[r2SCAN molecular dynamics] Si(100)-(2×1) surface with all dimers doubly occupied by Cl (one per dimer atom), recoil ejection of SiCl from the surface, whole-group kick to SiCl, θ = 50° from the outward normal, φ random over open azimuths, E_recoil = 8.587 eV, 3 Si-Si bonds to the surface, Si 1.94 Å below the top atom, A = 1.18 nm², T = 0 K, one run (remark: may be off, as the trajectory didn't conserve energy well): potential energy gain after 17.38 fs = 1.97 eV, potential energy gain after 38.41 fs = 4.87 eV, potential energy gain after 80.35 fs = 6.42 eV, potential energy gain after 148.12 fs = 6.72 eV, potential energy gain after 271.34 fs = 6.49 eV, potential energy gain after 501.87 fs = 7.29 eV
[r2SCAN+rVV10] shorted capacitor of wurtzite Al₀.₆₇Sc₀.₃₃N (0001) between a molybdenum (110) bottom electrode and a tungsten (110) top electrode, 8 cation planes thick, ordered alloy with zigzag chains of the rarer cation, bcc Mo and bcc W strained to fit the film, abrupt single-domain model, polarized toward the top interface, at the interface that the polarization points away from (remark: not checked against measurements): area-normalised count of contacts from film scandium to electrode molybdenum = 15.7 per nm², minimum distance between Sc in the film and Mo in the electrode = 2.74 Å, interatomic distance averaged over Sc(film)···Mo(electrode) contacts = 3.28 Å
[DFT-r2SCAN] a-InGaO (In:Ga = 1:5), In atom (bonded to 6 O; 2.61 Å from the defect) at interstitial H (charge +1; as a hydroxyl; nearest metals Ga at 2.3 Å, In at 2.6 Å, Ga at 2.7 Å, In at 2.9 Å and In at 2.9 Å) (remark: not checked against measurements; a learned potential made the glass; without the cell's charged background, about 0.2 eV higher per unit of positive charge; with the core hole its sign may differ): initial-state indium 1s core-electron binding energy minus its mean value in the film without defects = 0.35 eV, initial-state ΔBE(In 1s) vs. the same atom without the defect = 0.09 eV
[LAK on r2SCAN geometries] In-Ga-Zn oxide (amorphous, 1:3:2 metal atomic ratio), O atom (bonded to 1 Ga and 2 Zn; 2.94 Å from the defect) at an O vacancy (charge +2; the missing O was bonded to 1 In, 1 Ga and 2 Zn; nearest metals Ga at 2.0 Å, Zn at 2.1 Å, Zn at 2.5 Å, In at 2.7 Å and Ga at 3.5 Å) (remark: such values missed their lab check; a learned potential made the glass; includes a lasting rearrangement of the glass): ¹⁷O quadrupolar coupling constant C_Q = 4.01 MHz
[harmonic transition-state theory on optB88-vdW//rev-vdW-DF2] surface dissociation step O₂(ad) → 2 O(ad) on ruthenium(0001) with a pre-existing chlorine coverage of 5.9 atoms per nm², supercell area of 1.02 nm² (remark: the same calculation in rev-vdW-DF2 missed its lab check on clean surfaces' barriers; any barrier to entering the layer is left out): log10 of the reactive sticking probability at 300 °C, assuming no blocking by the layer = 0.0
[HSE06 on r2SCAN geometries] P-4m2 GaAlAs₂ with 6.8×10²⁰ Si atoms/cm³ occupying 6.25% of the Al positions, ordered alloy, neutral dopants in a periodic supercell, undoped r2SCAN lattice parameters, without SOC (remark: this method missed its lab check): band-filling shift of the absorption edge for as many electrons in the rigid bands of the dopant-free host = 0.358 eV, optical effective mass for the same electron doping modeled by a rigid Fermi-level shift in the undoped host = 0.325 mₑ, unscreened free-carrier plasma energy from rigid filling of the undoped host's conduction bands to the same electron concentration = 1.70 eV
[ωB97M-V/SMD//B3LYP-D4] first transition state encountered when HF and H₃O⁺ jointly cleave the In-O bond of InCl₂(H₂O)-OIn(OH)₂(H₂O) (a cluster representing In₂O₃) in aqueous solution, 3 further explicit waters, etchant at 1 mol/L, its parts already together, a path on which the metal first binds the new group; at this point: In-F forms: Wiberg bond index of the In–O bond to the leaving group = 0.41, IAO charge on the central In atom = 1.34 e, IAO charge on the leaving O = -0.89 e, bond order (Wiberg) of the nascent In–F bond = 0.09
[DFT-PBEsol] hydroxyl-terminated α-Al₂O₃(0001) (15.3 μ-OH/nm²), band of the O-H stretch of weakly hydrogen-bonded OH bonded to two Al (the lower in wavenumber of 2 such; one mode per cell) at the reacting site before the step O-SiMe3* + AlMe3 → O-AlMe2* + SiMe4 (earlier: SiMe3(NMe2) binds at O-H and loses NMe2 as HNMe2), 1.4 nm² surface cell (remark: not checked against measurements): IR intensity per cell with the field normal to the surface = 50 km/mol
[DFT-r2SCAN] In-Ga-Zn oxide (amorphous, 2:3:1 metal atomic ratio), O atom (of those within 4 Å) whose 1s level changes most at interstitial H (charge -1) (remark: such values missed their lab check; a learned potential made the glass; some sites aren't minima in HSE06; some sites include a lasting rearrangement of the glass; most sites probably have a lower form): average magnitude of C_Q = e²qQ/h for ¹⁷O across 32 sites = 4.42 MHz, 32-site minimum of the magnitude of C_Q = eQV_zz/h for O-17 = 1.42 MHz, largest absolute ¹⁷O quadrupole coupling constant C_Q among 32 sites = 7.25 MHz, standard deviation (1σ) of the magnitude of the ¹⁷O quadrupolar coupling constant C_Q over 32 sites = 1.28 MHz, ¹⁷O C_Q magnitude (mean of the 4 sites with 2 In and 1 Ga neighbors) = 4.19 MHz, ¹⁷O C_Q magnitude (mean of the 3 sites with 3 In and 1 Ga neighbors) = 2.97 MHz
[RPBE on rescaled r2SCAN geometries] TiSi₂ (Cmcm), freestanding [100]-oriented nanowire, 1.36 nm in diameter,, wire stoichiometry Ti₁₂Si₂₄, 36 atoms in the 1D unit cell, temperature 300 K, axial current flow (remark: not checked against measurements; functionals differ widely on its moments; its moments gain little, and may vanish with more k-points): conductance in the ballistic limit = 9.12 G₀, area-specific ballistic conductance G_bal/A = 0.479 ×10¹⁵ S/m², ratio of ballistic conductance per cross-sectional area to that of the bulk = 1.34, conductivity relative to bulk at the same constant relaxation time = 0.719, majority-spin ballistic conductance fraction G_maj/(G_maj + G_min) = 50 %
[ωB97M-V//r2SCAN+rVV10] hydroxylated wurtzite ZnO(101̄0) with 3.0 terminal OH, 3.0 bridging OH and 3.0 H₂O per nm², reaction O-H* + AlMe2(OiPr) → O-AlMe(OiPr)* + CH4 (first ligand exchange), 1.34 nm² supercell (remark: r2SCAN+rVV10 missed its lab check on barriers): activation energy from the adsorbed state = 1.01 eV, E_TS relative to separated reactants = -1.15 eV, activation energy of the reverse reaction starting from the adsorbed products = 0.96 eV
[DFT-r2SCAN] In-Ga-Zn oxide (amorphous, 1:4:1 metal atomic ratio), O atom (neighbours Ga at 1.83 Å (which has 5 O), Zn at 1.83 Å (4 O), Ga at 1.92 Å (3 O); 2.42 Å from the defect) at an O vacancy holding one H (charge -1; as H on metal; the missing O was bonded to 2 Ga and 1 Zn; nearest metals Ga at 1.5 Å, Ga at 1.5 Å, Zn at 2.1 Å, Zn at 3.5 Å and Zn at 3.6 Å) (remark: not checked against measurements; a learned potential made the glass; metals trap two of the electrons, and in HSE06 such forms are almost never as stable as charge +1; without the cell's charged background, about 0.2 eV higher per unit of positive charge; with the core hole its sign may differ): initial-state oxygen 1s core-electron binding energy minus its mean value in the film without defects = -0.55 eV, initial-state ΔBE(O 1s) vs. the same atom without the defect = -0.56 eV
[HSE06 ΔSCF on r2SCAN+rVV10 geometries] monoclinic ZrO₂(1̄11) hydroxylated to 4.5 bridged OH groups/nm², Cl atom (bonded to Si; one of 3 alike) of intact adsorbed Si2Cl6, 0.75 nm⁻² coverage (remark: its lab check passed, but had no case like this; partly dissociated, with a bond stretched by over 18%; a bond of the surface opens): E_B(Cl 2p3/2) (adsorbate-free surface E_vac = 0, calibrated to one experimental line) = 204.09 eV
[r2SCAN+rVV10] free-standing Hf₀.₅Zr₀.₅O₂ slab (parent phase: non-polar orthorhombic Pbcn, orientation: (111), cation layers: 8), hkl relative to a 4.9 Å × 5.7 Å × 5.2 Å cell, alternating Hf and Zr cation planes, unpassivated (remark: not checked against measurements; it may have no barrier to the lower form; only metastable; the k-mesh can miss a band edge): IE (higher-E_vac face) = 7.03 eV, ionisation energy on the lower-vacuum-level side = 6.78 eV, χ (face with higher E_vac) = 2.88 eV, electron affinity (E_vac − E_C), lower-E_vac surface = 2.63 eV, calculated bandgap energy (counting any surface states) = 4.15 eV
[HSE06 at r2SCAN's lattice] ferroelectric orthorhombic HfO₂, Hf-site Sr adjacent to H in an interstitial position, defect charge -3, C1 point symmetry: mean H–Hf distance (defect H to 2 Hf neighbours) = 2.024 Å
[DFT-r2SCAN] interstitial H in amorphous Sn-Zn oxide (Sn:Zn = 2:1), charge -1, with H bonded to Zn at 1.53 Å, Zn at 1.70 Å, and 2.40 Å from the nearest O (remark: a learned potential made the glass; this method's wavenumbers just missed their lab check): harmonic ν_max of H = 1936 cm^-1, Q_B(H) = -0.36 e
[DFT-PBEsol] perovskite SrHfO3 with 1 La for Sr and 1 Li for Sr in 8 formula units, lowest arrangement found, stress-free, space group Pm, pseudocubic axes a ≤ b ≤ c (remark: not checked against measurements): cell length a = 4.054 Å, unit cell parameter b = 4.059 Å, unit-cell edge length c = 4.060 Å, cell volume divided by the number of formula units = 66.80 Å^3, mean octahedron–anion–octahedron bond angle = 154.3 deg, greatest deviation of any interaxial angle from 90° = 0.8 deg
[ωB97M-V/SMD//B3LYP-D4] Si-C bond breaking by aqueous F⁻/NH₄⁺ etchant in the Si(OSiH₃)₂(OH)-CH₃ cluster model of low-k carbon-doped oxide, microsolvated by 3 additional H2O, c(preassociated etchant) = 1 mol/L, direct path without an adduct (remark: this method missed its lab check): Gibbs free energy of the reactant complex relative to the separated reactants at 25 °C = 20.0 kJ/mol, ΔG_TS (relative to separated reactants, Si-F formation, Si-C cleavage, H transfer, T = 25 °C) = 175.6 kJ/mol, ΔG_PC relative to isolated reactants (T = 25 °C) = -61.1 kJ/mol
[rev-vdW-DF2] reaction Sc(N(CH3)2)3* + H* → Sc(N(CH3)2)2* + HN(CH3)2* on Sc/Si-terminated ScSi(010) (axes c < a < b) (remark: this method puts whole depositions too far uphill): reaction energy relative to isolated adsorbed species, without coadsorbate interactions = 1.15 eV
[r2SCAN+rVV10//rev-vdW-DF2] surface reaction SiH₄* → SiH₃* + H* on silicon-terminated TaSi₂(101̄2) precovered with 7.9 CH₃O/nm², supercell area of 1.53 nm² (remark: the same calculation in rev-vdW-DF2 missed its lab check on clean surfaces' barriers; the layer has a lower arrangement that the search missed; the surface itself rearranges; counts from the reactant's rearranged layer; the top may be too high, as its layer is in a higher form than the reactant's; the search may have missed a lower arrangement of the layer; may include a further rebuilding of the surface; any barrier to entering the layer is left out): E_TS relative to the gas-phase reactant = -0.09 eV
[CCSD(T)//ωB97X-D3(BJ)] the gas-phase dissociative electron attachment e⁻ + Ga(SiCl3)Cl2 → GaCl2 + SiCl3⁻ (remark: not checked against measurements): reaction threshold energy from thermochemistry at 0 K = 0.01 eV
[r2SCAN with half a core hole] a-InGaO (In:Ga = 1:1), O atom (neighbours Ga at 1.87 Å (which has 5 O), In at 2.13 Å (6 O), In at 2.20 Å (6 O), In at 2.31 Å (6 O)), no defects, quench #7, broadening = 1 eV, energy calibrated to expt. ZnO peak (remark: not checked against measurements; a learned potential made the glass): oxygen K-edge photoabsorption cross section at peak 1 of 3 = 1.35 Mb, X-ray absorption cross-section σ at the 2nd of 3 O K-edge peaks = 0.73 Mb, O K-edge absorption cross section at the 3rd of 3 peaks = 0.77 Mb
[r2SCAN+rVV10] a free-standing (111) film of 6 cation layers cut from polar orthorhombic (Pca21) Hf0.5Zr0.5O2, polar axis c, Hf and Zr in alternate planes, 1×2 cell, with 2 × (OH⁻ added on the positive face and H⁺ added on the negative face), doped with 1 Si for Hf per 91 Å² cell, dopants in the middle layers (remark: not checked against measurements): mean doping-induced bond-vector change in cation layer 1 from the positive polar face = 0.01 Å, mean doping-induced bond-vector change in cation layer 2 from the positive polar face = 0.02 Å, mean doping-induced bond-vector change in cation layer 3 from the positive polar face = 0.05 Å, mean doping-induced bond-vector change in cation layer 4 from the positive polar face = 0.17 Å, mean doping-induced bond-vector change in cation layer 5 from the positive polar face = 0.07 Å, mean doping-induced bond-vector change in cation layer 6 from the positive polar face = 0.03 Å
[B3LYP-D4/C-PCM with no outer waters] [Sc(C₂H₅O₇P₂)(H₂O)₄] in water, pentagonal bipyramidal, singlet, ligand bound by 3 phosphoryl O, protonated at alcohol O and phosphoryl O; ligand, in any protonation state: 1-hydroxyethane-1,1-diphosphonate: highest harmonic frequency = 3839 cm^-1